Fe in Im-3m (under (110)[001] shear, all other stress components relaxed) was studied in DFT (PBEsol), where its net magnetic moment of the 1-atom cell under a shear strain of 17.5% equals 2.22 Bohr magnetons and its net magnetic moment of the 1-atom cell under a shear strain of 21% equals 2.22 Bohr magnetons.
Within DFT (PBEsol), Ni in Fm-3m ([100] tensile deformation with full transverse and shear relaxation) (remark: past the first instability in PBEsol) is found to have a μ_tot (per 1-atom cell, 45% tensile strain) of 0.61 Bohr magnetons.